DFT results

According to LAK on r2SCAN geometries, a Zn atom (bonded to 4 O; 3.24 Å from the defect) at an O vacancy holding one H (charge -1; as H on metal; the missing O was bonded to 2 Ga and 1 Zn; nearest metals Ga at 1.6 Å, Zn at 1.6 Å, Ga at 1.9 Å, Zn at 3.6 Å and Ga at 3.8 Å) in amorphous InGaZnO4 (a-InGaZnO4) (remark: such values missed their lab check; a learned potential made the glass; metals trap two of the electrons, and in HSE06 such forms are almost never as stable as charge +1; includes a lasting rearrangement of the glass) has a ⁶⁷Zn C_Q of 30.8 MHz.